DFT results

| formula | case | functional | remark | result |
|---|---|---|---|---|
| reaction of [Pt(NH3)(OH)4(H2O)] with NH3 in water to give [Pt(NH3)2(OH)4] and H2O | - | PBE0-D3(BJ)/SMD//B3LYP-D4 with no outer waters | not checked against measurements, and ωB97M-V/SMD's mean absolute error on binding constants is 9.3 log units | decadic logarithm of K_eq at 25 °C 13.6 |
| bare Mo(110) surface | O atom (bonded to C, and to 2 Mo of the surface; one of 2 alike) of intact adsorbed dicobalt hexacarbonyl tert-butylacetylene, adsorption density 0.65 nm⁻² | RPBE ΔSCF on r2SCAN+rVV10 geometries | not checked against measurements; partly dissociated, with a bond stretched by over 18% | ΔE_B(O 1s) + Φ(adsorbate-free surface), relative to gaseous Co2(CO)6(HC≡CtBu), O bonded to C -3.57 eV |